We ran TASK on H_i near the SiO2/Si-strained Si0.75Ge0.25(001) interface (0.4 Å deep in the amorphous SiO2 measured from interface #1, number of Si bonds 1 for charge +1 e and 1 for charge -1 e) (remark: one site in one model; shallow levels aren't counted; includes a wider rearrangement of the stack) and found that its stable charge state at the VBM of Si0.75Ge0.25 is 1 e and its lowest-energy charge state with the Fermi level at the Si0.75Ge0.25 CBM is -1 e. When C on Si's site with added H near the interface of HfO2/SiO2 on Si0.75Ge0.25(001) strained to Si (3.1 Å beneath interface 1 in Si0.75Ge0.25, upper (001) Si0.75Ge0.25–SiO2 interface) is calculated with HISS (remark: one site in one model; shallow levels aren't counted), the stable charge state at the VBM of Si0.75Ge0.25 is 0.00 e and the lowest-energy charge state with the Fermi level at the Si0.75Ge0.25 CBM is -1 e. We ran TASK on H_i near the interface of Si0.75Ge0.25 pseudomorphically grown on Si(001) (depth 4.1 Å in Si0.75Ge0.25 from interface 1, 1 Ge + 1 Si neighbours for q = +1, 1 Si for q = -1) (remark: one site in one model; shallow levels aren't counted) and found that its stable charge state at the VBM of Si0.75Ge0.25 is 1 e and its lowest-energy charge state with the Fermi level at the Si0.75Ge0.25 CBM is -1 e.